Simulation summary

According to r²SCAN, Mg4GaPb [No. 123] has a V/N of 24.4 A^3/atom.
At the HSE level, the (100) surface of MnFeSi2 [P21] (8.9 Å film) shows a net magnetization of 1.18 μ_B/atom.
At the HSE level, a neutral vacant Si site in Y2Cr2CSi2 [No. 12] (28-atom supercell, elemental reference states) (remark: doubtful: it includes the strain energy of another functional's geometry) shows an energy of formation of 3.50 eV.
According to r²SCAN, a neutral vacant La site in La2AgSi3 [No. 187] (24-atom supercell, elemental reference states) has an energy of formation of 4.73 eV.
According to r2SCAN+SOC, the Pd2SnSe3(0001) surface [No. 164] (10.0 Å thick layer) has a work function of 4.78 eV.
At the GGA-PBEsol level, a neutral W vacancy (site 2 of 3) in TaW3Mo3N7 [Cm] (42-atom cell) shows an electronic DOS in a window of about ±0.4 eV centered on the Fermi energy of 0.418 states/eV per atom.
According to r2SCAN+D3(BJ), CuSn3O4 [No. 107] has a volumetric mass density of 5.987 g/cm^3, a mean nearest-neighbor separation of 2.045 angstrom, a lattice parameter along the a axis of 5.357 angstrom, a c of 9.348 angstrom, an average nearest-neighbor distance around Sn (CN = 4) of 2.216 angstrom and an average nearest-neighbor distance around Cu (CN = 4) of 1.942 angstrom.
At the LDA level, the (010) surface of ZrCoSi [P21/m] (5.7 Å film) shows a work function of 4.44 eV.